## NiAl(110) + 17.3 F/nm² (adsorbed on the bare surface), cell area 0.92 nm²
r2SCAN+rVV10 results
remark: a rebuilt layer, which a real surface needn't reach; this method missed its lab check on level shifts
work function shift with respect to the unmodified surface: 0.80 eV

## freestanding (011)-oriented Hf0.5Zr0.5O2 thin film 8 cation layers thick, cut from the ferroelectric orthorhombic Pca2_1 phase, polar axis c, Hf and Zr in alternate planes, with 1 × (O replaced by N on the positive face and H⁺ added on the negative face) per 37 Å² cell
r2SCAN+rVV10 results
remark: not checked against measurements; the bare film is only metastable
surface charge-pair formation energy E_f with respect to the clean film (per pair, NH3 in, H2O out, favorable if negative): 0.417 eV

## additional Br atom in a-WN, in one cell, at the most stable site, with nearby atoms W 2.55, W 2.73, N 2.79, N 2.81, W 2.84, N 2.88 Å away, without zero-point energy
r2SCAN meta-GGA results
remark: not checked against measurements; a most stable site has a host atom moved to another place, and a lower one may have been missed; a learned potential made the glass
dissolution energy per atom from gaseous Br2 at the most stable site: 0.29 eV

## AlAs (F-43m) with Mg on 6.25% of the Al sites (1.4×10²¹ cm⁻³), periodic array of neutral dopants, at the undoped r2SCAN lattice, no spin-orbit coupling
LAK on r2SCAN geometries results
remark: not checked against measurements
band velocity at the Fermi surface normalized to the undoped band's (corrected for the dopant array's band folding): 0.92
spectral weight of the band crossing E_F after unfolding: 76 %
Mg contribution to the band at the Fermi level: 1.8 %
contribution of the replaced host atom to the band at the Fermi surface before doping: 1.2 %

## splitting of surface-bound NH3 into surface-bound NH2 and H on the iridium (111) surface already carrying 1.2 cyclopentadienyl ligands per square nanometer, A = 1.61 nm²
rev-vdW-DF2 results
remark: this method missed its lab check on clean surfaces' barriers; any barrier to entering the layer is left out
apparent activation energy relative to the gas-phase reactant: 0.20 eV

## rutile SnO2, yttrium substituting for tin (YSn), μ_tot(q = +1) = 2 μB, μ_tot(q = 0) = 1 μB
HISS + one-dimensional multiphonon theory with HSE06 coupling results
remark: other routes probably dominate; such values missed their lab check badly, and real capture can be far faster
electron capture cross-section σ_n at 300 K via direct multiphonon emission, defect charge q = +1 before capture: 2.7e-24 cm²

## In-Ga-Zn oxide (amorphous, 1:4:1 metal atomic ratio), Ga atom (bonded to 5 O at 1.88 to 2.09 Å), melt-quench model no. 7, without defects
r2SCAN with semicore states results
remark: such values missed their lab check; a learned potential made the glass
⁷¹Ga quadrupole coupling constant (C_Q): -25.9 MHz

## elementary step HI_ad → H_ad + I_ad on the Ru(0001) surface in the presence of 6.9 coadsorbed CH3 per nm², A = 1.02 nm²
optB88-vdW//rev-vdW-DF2 results
remark: the same calculation in rev-vdW-DF2 missed its lab check on clean surfaces' barriers; the saddle has no imaginary mode on a rigid slab; any barrier to entering the layer is left out; the saddle is mainly another motion than the bond's breaking
apparent activation energy relative to the gas-phase reactant: -0.12 eV

## α-cristobalite SiO2(101) with a single-silanol density of 4.9 nm⁻², band of the antisymmetric deformation of CH3 bonded to In (4 modes per cell) at the reacting site after the step Hf-O-H* + InMe3 → Hf-O-InMe2* + CH4 (earlier: HfCl4 binds at O-H and loses Cl as HCl, then H2O replaces the grafted group's Cl with OH, releasing HCl (three times)), simulation cell of 1.6 nm²
r2SCAN+rVV10 results
remark: such values missed their lab check in r2SCAN+rVV10; the product may have lower forms
intensity-weighted band centre (harmonic): 1446 cm^-1
harmonic frequency with H replaced by D: 1047 cm^-1

## the first transition state in the aqueous cleavage of the Si-H bond of Si(SiH3)(OH)2-H (a cluster model of silicon) by water (helped by NH3), 3 further explicit waters, etchant at 1 mol/L, associative path; at this point: Si-O forms and H transfer
B3LYP-D4/C-PCM results
Si–H distance to the leaving group: 1.484 Å
imaginary frequency (absolute value): 600 cm^-1
Si···O distance for the bond being formed: 2.041 Å
entering group–reaction centre–leaving group angle: 84 °

## tungsten carbide W2C [P-31m], hafnium substituting for tungsten (HfW)
r2SCAN meta-GGA results
remark: not checked against measurements
solution energy of Hf relative to bulk Hf and bulk W: -1.56 eV

## sapphire (Al2O3), gold interstitial (Au_i), global-minimum configuration found for each charge state
DD-r2SCAN results
remark: a doubtful state; not checked against measurements
lowest principal elastic dipole moment at charge -1 and E_F = E_v (positive sign: defect expands the lattice): 33.5 eV
middle eigenvalue of the elastic dipole tensor, charge state -1, E_F at the valence band maximum (positive for lattice expansion): 47.5 eV
largest principal value of the elastic dipole tensor in charge state -1 with the Fermi level at the VBM (positive for lattice expansion): 54.2 eV

## rutile-type TiO2 incorporating 3 B on the Ti sublattice and 1 B in the interstices per 12 formula units, energetically most favorable arrangement found, no external stress, P1 space group, axes of the rutile parent cell with a ≤ b, single-domain fixed-cell response at 0 K
r2SCAN+rVV10 with PBEsol's Born charges and ε∞ results
remark: this method missed its lab check; the rutile cell is partly reconstructed; the rutile cell can't hold a distortion that may lower it; the cell is polar, so this may be a frozen ferroelectric's response; undoped rutile TiO2 comes out much too soft
dielectric constant along a between fields of ±1 MV/cm: 51.3
a-axis polarisation induced by a field of 1 MV/cm in the less polarisable sense: 4.21 μC/cm²
dielectric energy density under 1 MV/cm applied in the less polarizable sense along a: 2.07 J/cm³
electric-field-induced polarisation at 1 MV/cm along the softer of the ±a directions: 4.70 μC/cm²
energy storage density at 1 MV/cm along the a axis, in the softer sense: 2.40 J/cm³

## bixbyite In2O3, carbon-tungsten pair (CO–WIn), charge state +1, at the In site coordinated by 6 O at 2.13–2.23 Å
r2SCAN meta-GGA results
remark: such values missed their lab check
initial-state ΔBE(O 1s) vs. defect-free crystal (single atom at r = 2.2 Å from defect center): 0.93 eV
initial-state ΔBE(O 1s) vs. defect-free crystal (single atom at r = 2.3 Å from defect center): 1.06 eV
initial-state O 1s ΔBE referenced to the defect-free host (1 atom, distance to defect center 2.4 Å, algebraic minimum over 2 nonequivalent sites at that distance): 0.44 eV
initial-state chemical shift of the oxygen 1s binding energy, referenced to the perfect lattice, for the atom with the higher value of 2 distinct kinds lying 2.4 Å from the centre of the defect: 0.96 eV
initial-state ΔBE(O 1s) vs. defect-free crystal (single atom at r = 3.3 Å from defect center): 0.19 eV
initial-state ΔBE(O 1s) vs. defect-free crystal (single atom at r = 3.5 Å from defect center): 0.23 eV

## monolayer PtS2 on a polar monolayer of α-In2Se3-type Al2Te3, 2×2 on √3×√3 cells, rotated by 30°, the polar layer strained to fit, the polar layer's dipole towards PtS2, which lies on its fourfold side
rev-vdW-DF2 results
remark: not checked against measurements; rough, as the gap is nearly or fully closed
VBM relative to the vacuum level above: -4.818 eV
energy of the conduction band bottom with the top-side vacuum level set to zero: -4.808 eV

## substitutional oxygen on the carbon site in the vicinity of the polar-face 4H-SiC/SiO2 interface, 4H-SiC(000-1) C face against SiO2, interface 2, 3.6 Å into the 4H-SiC, 4 Si nearest neighbours
HSE06 hybrid DFT results
remark: one site in one model; this method missed its lab check
U_eff = E(q+1) + E(q−1) − 2E(q) at q = +1: -0.24 eV
U_eff = E(q+1) + E(q−1) − 2E(q) at q = 0: 2.05 eV